Calculated properties

DD-PBE0 on HSE06 geometries gives the O_i defect in hexagonal GaN (charge -1, spin 1/2, about Cs symmetry, nucleus: Ga with 5 N at 1.97 to 2.27 Å, 2.27 Å from the atom with the most spin) (remark: this charge is never the stable one; the isotropic part lacks core polarization) an isotropic ⁶⁹Ga hyperfine coupling a of -88.4 MHz and an axial ⁶⁹Ga hyperfine coupling b (A∥ = a + 2b) of 6.34 MHz. HSE gives Mg on Ga's site in β-Ga2O3 (space group C2/m) (charge 0, spin 1/2, on the Ga site with 6 O at a mean 2.00 Å, about C1 symmetry, nucleus: Ga with 4 O at 1.81 to 1.92 Å, 1.92 Å from the atom with the most spin) (remark: the isotropic part lacks core polarization) an isotropic ⁶⁹Ga hyperfine coupling a of -75.9 MHz and an axial ⁶⁹Ga hyperfine coupling b (A∥ = a + 2b) of 2.12 MHz.